First-principles data

With r²SCAN on HSE06 geometries, we obtain for silicon-site vanadium adjacent to carbon-site chlorine in 4H-carborundum (4H polytype, charge +3, spin 1/2, on the quasi-cubic site of C and the quasi-cubic site of Si, about Cs symmetry, nucleus: C with 3 Si at 1.86 to 1.87 Å and 1 V at 1.95 Å, 1.95 Å from the atom with the most spin, mean of 2 alike) (remark: in a test radical the isotropic part was over 25% off the all-electron value) a carbon-13 contact hyperfine coupling of -9.11 MHz and a ¹³C anisotropic hyperfine parameter b (A∥ = a + 2b) of 3.41 MHz.
With PBEsol on HSE06 geometries, we obtain for Ge on C's site next to interstitial C in C [Fd-3m] (charge -1, spin 1/2, about Cs symmetry, nucleus: C with 4 C at 1.50 to 1.56 Å, 2.17 Å from the atom with the most spin, mean of 2 alike) a carbon-13 contact hyperfine coupling of 40.9 MHz, a ¹³C anisotropic hyperfine parameter b (A∥ = a + 2b) of 3.54 MHz and a Voronoi spin population of the atom of 0.034 electrons.